Crystal; Case; Theory; Remark; Substitution energy [eV]
L10 CuAu; In_Cu, substituted fraction x = 1/16; BEEF-vdW; doubtful: it includes the strain energy of another functional's geometry; -0.02